Computed values

At the r2SCAN+rVV10 level, BeGaAsTe in #156 shows a min ω_opt(Γ) of 50 cm-1, a wavenumber of the highest vibrational mode at the Brillouin zone center with TO–LO splitting of 550 cm-1 and a maximum eigenvalue of the total (electronic + ionic) static dielectric tensor of 10.6.